ScHfFeCo in F-43m was studied in r²SCAN, where its g(EF) equals 0.29 per eV per atom. LiGd2Ru in Fm-3m was studied in r²SCAN, where its g(EF) equals 0.47 per eV per atom. Within r²SCAN, FePt3 in I4/mmm is found to have a g(EF) of 0.78 per eV per atom. Within r²SCAN, Ta6NbRu in I4/mmm is found to have a g(EF) of 0.85 per eV per atom.